DFT results

low-density amorphous structure of InGaZnO₄ at 5.24 grams per cubic centimetre, Ga atom (bonded to 4 O; 3.99 Å from the defect) at an O vacancy (charge 0; the missing O was bonded to 2 Ga and 1 Zn; nearest metals Zn at 1.4 Å, Ga at 1.7 Å, Ga at 2.8 Å, Ga at 3.6 Å and In at 3.7 Å) by r2SCAN (remark: such values missed their lab check; a learned potential made the glass) -> quadrupole coupling C_Q of ⁷¹Ga -12.1 MHz, field-gradient asymmetry η 0.85